[r2SCAN] Rh5B2 (C2/c): shear modulus = 67 GPa, Young's modulus = 186 GPa
[r2SCAN] tetragonal Pr3ScCo8Sb8 (P4/mmm, tetragonal): shear modulus = 38 GPa, Young's modulus = 100 GPa
[r2SCAN] orthorhombic ordered Hg0.25Zn0.75Se (Pmn21, orthorhombic): shear modulus = 24 GPa, Young's modulus = 65 GPa
[r2SCAN] orthorhombic SrY15Pt16P16 (Fmm2, orthorhombic): shear modulus = 53 GPa, Young's modulus = 139 GPa